formula, symmetry, case, method, remark, result
rubidium iron molybdate, P-3m1, -, LDA, -, computed E_g 0.0 eV
ZnInGaSe3S, P1, -, r2SCAN+rVV10, -, 1D u_rms(Zn) at 298 K 0.115 Å; 1D u_rms(In) at 298 K 0.108 Å; 1D u_rms(Ga) at 298 K 0.108 Å; 1D u_rms(Se) at 298 K 0.105 Å; 1D u_rms(S) at 298 K 0.107 Å
SnAlV4, P4/mmm, -, r²SCAN, "The state that began with all its spins parallel has lost its moments, and lies 38 meV per spin above this order in r2SCAN, which is far more than parallel spins do in the model. So its spins don't follow the model, and none of these values can be relied on", Curie–Weiss temperature 1260 K
monoclinic vanadium ditelluride, C2/m, -, r²SCAN, -, Curie temperature T_C 315 K
Cr2Zr2Si2C, C2/m, -, r2SCAN with spin–orbit coupling, -, orbital moment μ_L of Cr for spins parallel to [0.05 0 1] -0.004 Bohr magnetons; m_orb(Cr) for M ∥ b -0.005 Bohr magnetons
IrV2C, P6_3/mmc, 193Ir Mössbauer spectrum, r²SCAN, -, quadrupolar splitting for Ir -2.20 mm/s; EFG V_zz (Ir) -14.3 ×10²¹ V/m²; electric field gradient asymmetry η at the iridium nucleus 0.00
Ir2Ni2Co3, C2/m, -, r²SCAN, -, modulus of the iridium nuclear quadrupole coupling e²Qq/h 133 MHz; maximum iridium nuclear quadrupole resonance (NQR) frequency 74.4 MHz
T′-type La326, -, -, r2SCAN+U, -, minimum Ni–O interatomic distance 2.03 Å; minimum La–O interatomic distance 2.38 Å